monoclinic WTa6C7 in C2/m
functional: r2SCAN+SOC
density of states within about 0.4 eV of the Fermi energy: 0.333 states/eV per atom

trigonal CuIr4RuW2 in P3m1, (11-20) slab, film 6.8 angstroms in thickness
functional: HSE06
density of states within about 0.2 eV of the Fermi energy: 0.633 states/eV per atom

BaPt2Al2 in P4/nmm
functional: MACE-MPA-0 (machine-learned potential)
enthalpy of formation: -0.90 eV/atom

monoclinic Ir3Y2Si5 in C2/c
functional: HSE06
density of states within about 0.4 eV of the Fermi energy: 0.286 states/eV per atom

orthorhombic Ni6Pt5Fe in Immm
functional: PBEsol
net spin moment: 0.70 μB per atom

KLiZnTe2 in C2/m
functional: N12-SX
calculated band gap: 2.38 eV

triclinic In2AuAgMg2Te6 in P1
functional: HSE06
crystallographic density Dx: 5.531 g/cc
average nearest-neighbor distance ⟨dNN⟩: 2.769 Å
a: 7.898 Å
lattice constant b: 7.906 Å
lattice constant c: 7.921 Å
average distance between Ag and its 4 nearest neighbours: 2.799 Å

Zn2Cd3MgS6, (10-10) surface slab, ~12 Å slab cut parallel to the {11-20} planes of the hexagonal parent structure
functional: PBEsol
a: 6.534 Å
lattice constant b: 6.899 Å
average nearest-neighbor distance ⟨dNN⟩: 2.360 Å
height difference Δz between the highest and lowest atoms: 10.51 Å

LT-PtTiGe, substitutional Cr impurity at the Ti site, doped with 12.5% chromium
functional: RS-DDH
calculated largest energy gap near the Fermi level: 0.555 eV
calculated HOMO-LUMO energy gap ΔEHL: 0.555 eV
total spin moment ms of the cell: 2 Bohr magnetons
largest local spin magnetic moment μ_spin: 3.030 Bohr magnetons

YScCSe in R3m
functional: EV93
remark: doubtful: the gap is so narrow that the bands may be inverted
CBM effective mass: 0.29 mₑ

trigonal TiWTa4C6 in P3m1
functional: HISS
density of states within about 0.4 eV of the Fermi energy: 0.233 states/eV per atom

tetragonal Zr5Mg4 in I4/mmm, (100) slab, film 14.1 angstroms in thickness
functional: HSE06
remark: doubtful: it includes the strain energy of another functional's geometry
surface formation energy: 1.53 J/m^2

rhombohedral Al5Ga2P4As3 in R3m, neutral Al on the As site (site 1 of 3), simulation box of 42 atoms
functional: r2SCAN
calculated largest energy gap near the Fermi level: 0.412 eV
calculated HOMO-LUMO energy gap ΔEHL: 0.000 eV

Bi2Te2Se in P21/m, (010) surface, 10.8 Å film
functional: HSE06
remark: doubtful: the cell's symmetry or starting geometry may have kept it from a lower structure
ionization energy: 5.47 eV

Na2MoO4 in Fddd, neutral Mo vacancy, 28-atom cell
functional: RS-DDH
calculated largest energy gap near the Fermi level: 6.629 eV
calculated HOMO-LUMO energy gap ΔEHL: 6.629 eV
observed: undoped Na2MoO4 (Fd-3m): optical gap 4.57 eV (absorption edge from [F(R)hv]^2 plot, UV-Vis diffuse reflectance)

Mg2CdZnTe4 in I-42m, Sb substituting for Cd, 1 in 4
functional: r2SCAN
a: 6.492 Å
lattice constant c: 25.29 Å
ΔV/V (per-atom volumes): 1.547 %

cubic perovskite SrGeO3, substitutional Ta impurity at the Sr site, 1 in every 8 substituted
functional: r2SCAN
substitutional energy: 3.87 eV

tetragonal Al2Cu2AuAgMn2 in P-4m2
functional: LDA
net spin moment: 0.88 μB per atom

trigonal Cu2Pd3Mg in P-3m1, (10-10) slab, film 14.7 angstroms in thickness
functional: PET-MAD-S 1.6 (machine-learned potential)
surface formation energy: 1.71 J/m^2

tetragonal Ir3RuY2Si4 in P-4m2
functional: PBEsol
density of states within about 0.4 eV of the Fermi energy: 0.501 states/eV per atom

tetragonal ordered Hg0.5Zn0.5Te in I-42d, substitutional Bi impurity at the Te site, 1 in every 16 substituted
functional: PET-OMAD-S (machine-learned potential)
substitutional energy: 1.28 eV

monoclinic SnSc2ZnN4 in Pm
functional: PET-OMat-S (machine-learned potential)
enthalpy of formation: -0.83 eV/atom

orthorhombic ordered Rb0.5Li0.5Cl in Cmcm, (100) slab, film 10.2 angstroms in thickness
functional: HSEsol
calculated smallest valence-to-conduction band gap at the same k-point: 5.868 eV

rhombohedral In2S2Se in R-3m, two-dimensional crystal, layer count 1
functional: HSEsol
CBM effective mass: 0.23 mₑ

TiRhAs in P31m, Mg substituting for Ti, 1 in 9
functional: r2SCAN+rVV10
remark: doubtful: it includes the strain energy of another functional's geometry
substitutional energy: 1.12 eV

rhombohedral NbZr4CN4 in R-3m, neutral B interstitial, simulation box of 30 atoms
functional: r2SCAN+SOC
density of states within about 0.4 eV of the Fermi energy: 0.302 states/eV per atom

orthorhombic ordered Sn0.5Ge0.25Si0.25O2 in Imm2, (100) slab, film 9.7 angstroms in thickness
functional: PBEsol
surface formation energy: 0.99 J/m^2

hexagonal GaPtSr in P-6m2, (11-20) slab, film 6.5 angstroms in thickness
functional: PBEsol
remark: doubtful
density of states within about 0.2 eV of the Fermi energy: 0.599 states/eV per atom

trigonal TaHf3Se8 in P-3m1, neutral Ta self-interstitial, simulation box of 36 atoms
functional: HSE06+D3(BJ)
density of states within about 0.4 eV of the Fermi energy: 0.319 states/eV per atom

rhombohedral ordered Cd0.4Zn0.6S0.4Se0.6 in R3m, (11-20) slab, film 8.0 angstroms in thickness
functional: LDA
remark: doubtful: it includes the strain energy of another functional's geometry
surface formation energy: 0.45 J/m^2

monoclinic Sc5RbTe2Se6 in Cm
functional: LDA
harmonic mean of the directional hole effective masses: 0.274 mₑ

tetragonal CrCu2S4 in I-42m, two-dimensional crystal, 3 monolayers
functional: HSE06
calculated band gap: 1.19 eV